HSE06 run on orthorhombic Ni5Al3 (Cmmm), biaxial ε_∥ = +3%, (010) plane (remark: without LO-TO splitting) finished: top zone-centre optical mode = 375 cm^-1
HISS run on tetragonal Zn3MoN4 (I-42m) (remark: without LO-TO splitting) finished: top zone-centre optical mode = 920 cm^-1
r2SCAN run on rhombohedral Ge2Si2C (R3m), biaxial ε_∥ = -1.2%, (0001) plane (remark: without LO-TO splitting) finished: top zone-centre optical mode = 774 cm^-1
HSE06 run on orthorhombic Zr2Ni2Sn (Cmmm) (remark: without LO-TO splitting) finished: top zone-centre optical mode = 251 cm^-1
HSE06 run on rhombohedral InAlSb2 (R3m), [11-20] axis strained by +1.6%, remaining dimensions unchanged (remark: without LO-TO splitting) finished: top zone-centre optical mode = 319 cm^-1
CHGNet 0.3.0 (machine-learned potential) run on Ni4N (Pm-3m), +2.4% biaxial strain in the (001) plane, other dimensions held (remark: without LO-TO splitting) finished: top zone-centre optical mode = 325 cm^-1
PBEsol run on HfZrO4 (P-421m) (remark: without LO-TO splitting) finished: top zone-centre optical mode = 778 cm^-1
r2SCAN run on tetragonal CoNiAg4 (P4/mmm) (remark: without LO-TO splitting) finished: top zone-centre optical mode = 217 cm^-1